* ordered Sn3.5Ge3Si0.5Pb (Pm): HSE06 hybrid DFT D(E) averaged from about 0.4 eV below to about 0.4 eV above EF 0.051 states/eV per atom, ΔE_mix vs. Pm Sn7Ge6Si3 and Pm Sn7Ge6Pb3 10.85 meV per atom
* Pd6SnPb (Fm-3m): TPSS D(E) averaged from about 0.4 eV below to about 0.4 eV above EF 0.434 states/eV per atom